Computed values

hexagonal TaCu5 (P-62m, hexagonal) was studied in PET-OMat-S (machine-learned potential), where its compression modulus equals 154 GPa.